With PBEsol+SOC, we obtain for a (1 1 0) slab of GdCu [Pm-3m] (9.7-Å-thick slab) a mean density of states in a window of roughly ±0.2 eV centred on EF of 1.332 states/eV per atom, a largest local magnetic moment (spin contribution) of 6.784 Bohr magnetons and a maximum absolute site-resolved orbital moment m_orb of 0.158 Bohr magnetons.